Calculated properties

Formula	Space group	Case	Functional	Remark	Result
nickel monoaluminide	Pm-3m	Ti_Al–O_Ni pair with O off-center, CsCl-type structure, 108-site supercell, pair separation 3.24 Å, lattice-site separation 2.48 Å, no shared host neighbors, O coordinated by 4 Al and 1 Ni	PBEsol on rescaled r²SCAN geometries	not checked against measurements; may include binding to the vacancy beside O	pair binding energy (positive when binding is favorable) -0.177 eV
single Sc atom on freestanding graphene with a divacancy reconstructed into three pentagons and three heptagons	-	-	r²SCAN+rVV10	this method missed its lab check	binding strength at the deepest site, measured from the isolated atom (positive if bound) 3.86 eV; transition-state energy relative to the isolated atom, for passage through the sheet 1.23 eV; ΔE at the most stable site vs. bulk Sc 0.34 eV; relative energy of the pass-through transition state (zero: Sc atom in its bulk) 5.43 eV; energy at the most stable site relative to an adatom on the pristine sheet -2.30 eV; energy at the top of the pass-through path measured from the adatom state on the pristine monolayer 2.79 eV
cobalt	Fm-3m	complex formed by two interstitial carbon atoms, 108-site supercell, pair separation 3.72 Å, 1 common host neighbor, each C coordinated by 6 Co	PBEsol on rescaled r²SCAN geometries	not checked against measurements	pair binding energy (positive when binding is favorable) -0.197 eV
1H-WSe$_2$ monolayer (free-standing) with two nearest-possible Se vacancies on opposite faces, plus one Cl atom	-	-	RPBE-D3(0) on r²SCAN+rVV10 geometries	barely checked against measurements	BE at the most stable site (vs. gas-phase atom, positive if bound) 2.79 eV; formation energy at the deepest site with ½ Cl$_2$ as reference -1.49 eV; energy relative to an adatom on the pristine sheet, at its deepest site -1.73 eV
one N atom on free-standing monolayer h-BN with a four-atom hole (one N and its three neighbours) whose 6 rim atoms each carry one H	-	-	rev-vdW-DF2 on r²SCAN+rVV10 geometries	barely checked against measurements; a lower state that displaces an atom of the sheet isn't counted	BE at the most stable site (vs. gas-phase atom, positive if bound) 1.99 eV; formation energy at the deepest site with ½ N$_2$ as reference 3.13 eV; energy relative to an adatom on the pristine sheet, at its deepest site -1.47 eV
lone zinc atom on a free-standing one-layer 1H-MoTe$_2$ membrane with one vacant Te column (two Te atoms missing)	-	-	HSE06+rVV10 on r²SCAN+rVV10 geometries	the same calculation in r2SCAN+rVV10 missed its lab check; at its deepest site the atom has taken the place of one Mo, which it pushed off	binding strength at the deepest site, measured from the isolated atom (positive if bound) 1.72 eV; energy at the most stable site relative to an adatom on the pristine sheet -1.46 eV
one Sr atom on free-standing monolayer 1H-MoS2 with O in place of both S atoms of one column	-	-	HSE06+rVV10 on r²SCAN+rVV10 geometries	the same calculation in r2SCAN+rVV10 missed its lab check; may not be converged	binding strength at the deepest site, measured from the isolated atom (positive if bound) 2.57 eV; transition-state energy relative to the isolated atom, for passage through the sheet 4.10 eV; energy at the most stable site relative to an adatom on the pristine sheet -0.99 eV; energy at the top of the pass-through path measured from the adatom state on the pristine monolayer 5.68 eV
Cu	Fm-3m	Zn-Cl pair (Zn on Cu's site and Cl on Cu's site), 108-site supercell	RPBE on rescaled r²SCAN geometries	the same calculation in r2SCAN missed its lab check on indium's pairs in Cu and Ag	binding energy E$_b$ in the most energetically favorable arrangement identified (positive values indicate attraction) 0.021 eV